Simulation summary

Crystal  System  Method  Remark  Result
alpha-cristobalite SiO2 (101) surface, single silanol coverage 4.9 /nm²  reaction O-H* + Co(acac)3 → O-Co(acac)2* + Hacac (first ligand exchange), cell cross-section 1.63 nm² parallel to the surface  r2SCAN+rVV10  this method missed its lab check on barriers; a structure isn't fully relaxed; its electronic state is in doubt; the saddle may be that of another motion  barrier height referenced to the adsorbed state 1.45 eV; saddle-point energy relative to the separated reactants 0.01 eV; backward barrier from the adsorbed products 1.13 eV
clean GaAs(110) surface  reaction SbH3(g) → SbH2* + H* (dissociative adsorption; SbH2 goes to the Ga atom and H to the As atom) at two bonded surface atoms (bare Ga and bare As), cell cross-section 1.35 nm² parallel to the surface  rev-vdW-DF2//r2SCAN+rVV10  r2SCAN+rVV10 missed its lab check on barriers  barrier height referenced to the adsorbed state 0.87 eV; saddle-point energy relative to the separated reactants 0.35 eV; ΔE‡_rev 0.66 eV
otherwise H-covered 3C-SiC(001)-2×1  reaction H2O(g) → OH* + H* (dissociative adsorption) at the two atoms of one dimer (bare Si and bare Si), 1.52 nm² cell  RPBE//r2SCAN+rVV10  r2SCAN+rVV10 missed its lab check on barriers  barrier height referenced to the adsorbed state 0.34 eV; saddle-point energy relative to the separated reactants -0.31 eV; ΔE‡_rev 2.86 eV
otherwise adsorbate-free InP(110) surface  reaction In(CH3)2* → InCH3* + CH3* (decomposition of an adsorbed fragment; the group's CH3 moves to a surface In atom that is bonded to its site, and its In atom bonds to a surface In atom that is bonded to its site) at two bonded surface atoms (In-CH3 and P-In(CH3)2), cell cross-section 1.47 nm² parallel to the surface  rev-vdW-DF2//r2SCAN+rVV10  r2SCAN+rVV10 missed its lab check on barriers; the surface rearranged as it relaxed  Ea (relative to the path's starting point) 0.60 eV; ΔE‡_rev 0.53 eV
Ge(111), with one H on each top Ge atom  etch step (*Ge)GeH3 → *GeH + GeH2(g) (GeH2 leaving; once the site has reacted with 2 H2), 1.25 nm² cell  HSE06-D3(BJ)//r2SCAN+rVV10  r2SCAN+rVV10 missed its lab check on barriers; a lower path may exist; the products lie above the transition state; the saddle covers only part of the step  reaction barrier 1.58 eV; overall activation energy (maximum energy rise from any state to any later state, desorption included) 2.03 eV
OH/NH-terminated β-Si3N4(0001) (6.0 OH/nm², 6.0 NH/nm²)  etch step (*N)2(*NH)SiF + HF(g) → (*N)(*NH)SiF2 + *NH (HF breaking the Si-N back bond (to *N), with a neighbouring group of the surface as the proton's relay), computational cell spanning 1.50 nm² in the surface plane  HSE06-D3(BJ)//r2SCAN+rVV10  r2SCAN+rVV10 missed its lab check on barriers; a higher saddle may lie on the way; a lower path may exist; the surface is metastable, as it has a lower form  E_act (adsorbed reactants → TS) 2.29 eV; relative TS energy (separated reactants = 0) 1.73 eV; backward activation energy Ea,b 1.44 eV
α-Al2O3(0001) with no adsorbates  reaction WF5* → WF4* + F* (further dissociation; following WF6 → WF5* + F*; the grafted W is bonded to three O of the surface), cell cross-section 1.37 nm² parallel to the surface  RPBE//r2SCAN+rVV10  not checked against measurements; a lower path may exist; the starting surface has a lower form  activation energy Ea -0.04 eV; ΔE‡_rev 0.66 eV; effective energy barrier (largest climb from any state to any later state on the path) 0.00 eV
hydroxylated monoclinic HfO2(-111) with 2.3 terminal and 2.3 bridging OH/nm²  reaction O-AlMeCl* + H2O → O-AlCl(OH)* + CH4 (co-reactant's ligand exchange; following O-H* + AlMe2Cl → O-AlMeCl* + CH4; the grafted Al is bonded to one O and one OH of the surface), cell cross-section 1.31 nm² parallel to the surface  rev-vdW-DF2//r2SCAN+rVV10  r2SCAN+rVV10 missed its lab check on barriers; a higher saddle may lie on the way; a lower path may exist; the barrier may be largely the molecule's release from another site  barrier height referenced to the adsorbed state 1.71 eV; saddle-point energy relative to the separated reactants 0.44 eV; backward barrier from the adsorbed products 2.02 eV
H-terminated Si0.5Ge0.5(100)-(2×1) with one H per dimer atom  etch step (*Ge)2GeH2 → the surface without it + GeH2(g) (GeH2 leaving; once the site has reacted with 1 H2), computational cell spanning 1.22 nm² in the surface plane  r2SCAN+rVV10  this method missed its lab check on barriers; no saddle was found; one random arrangement of the alloy  reaction barrier 4.02 eV
hydroxylated wurtzite ZnO(0001) (5.6 bridging OH nm⁻²)  reaction O-SnMe(NMe2)2* + H2O → O-SnMe(NMe2)(OH)* + HNMe2 (co-reactant's ligand exchange; following O-H* + SnMe(NMe2)3 → O-SnMe(NMe2)2* + HNMe2; the grafted Sn is bonded to one O and one OH of the surface), cell cross-section 1.08 nm² parallel to the surface  RPBE//r2SCAN+rVV10  r2SCAN+rVV10 missed its lab check on barriers; a barrierless path may exist; a higher saddle may lie on the way; the polar slab has an unscreened field; the reference surface relaxed to a lower form; the surface rearranged as it relaxed  barrier height with respect to an intermediate 1.30 eV; saddle-point energy relative to the separated reactants -0.18 eV; ΔE‡_rev (referenced to an intermediate) 0.83 eV
otherwise clean silicon (001)-(2×1) surface  reaction SiHCl2* → SiHCl* + Cl* (decomposition of an adsorbed fragment; the group's Cl moves to a surface Si atom that is bonded to its site, and its Si atom bonds to a surface Si atom that is bonded to its site) at neighbouring atoms of two dimers in one row (Si-SiHCl2 and Si-H), cell cross-section 2.36 nm² parallel to the surface  r2SCAN+rVV10  this method missed its lab check on barriers; the reference surface isn't in its lowest form; the reference surface relaxed to a lower form  activation energy Ea 1.02 eV; ΔE‡_rev 0.96 eV
amorphous-phase WO3  reaction W-O + HBr → W-Br + H-O of one molecule with one W-O bond, reaction at the bond whose TS lies lowest of those examined  r2SCAN+rVV10  barely checked against measurements; a learned potential made the glass; its cells are open ones, with large voids; probably about 0.2 eV too low, to judge by coupled cluster on molecules; the search is unsure in glasses with a metal; the molecule may have easier ways to react; the attacked bond doesn't fully break  activation energy Ea from the lowest-energy pre-reaction state at the bond 0.24 eV